Computed values

Within PBEsol, NbO6Pb2Ta (space group P4/mmm) is found to have a density of states within about 0.2 eV of the Fermi energy of 0.414 states/eV per atom.

C2Mn6SnZn (space group P4/mmm) was studied in WC, where its density of states within about 0.2 eV of the Fermi energy equals 0.773 states/eV per atom, its spin polarisation near the Fermi level equals -38.41 % and its highest spin magnetic moment among all atomic sites equals 1.599 Bohr magnetons.

Within PBEsol, CoGePt5Si2 (space group Pm) ((001) in-plane biaxial strain of +1%) is found to have a density of states within about 0.2 eV of the Fermi energy of 0.541 states/eV per atom, a spin polarisation near the Fermi level of -29.18 %, a highest spin magnetic moment among all atomic sites of 0.422 Bohr magnetons, a strain energy of 2.004 meV per atom and an avg. in-plane stress (+ = tension) of 2.308 GPa.

Within r2SCAN, MgIr2Al (space group Fm-3m) is found to have a density of states within about 0.2 eV of the Fermi energy of 0.251 states/eV per atom and an average band velocity magnitude at E_F of 10.41 10⁵ m/s.